DFT results

| Formula | Symmetry | Theory | net magnetization [μB per atom] |
|---|---|---|---|
| monoclinic Ni₂TiSi₂O₈ | P2₁ | r2SCAN+U | 0.0 |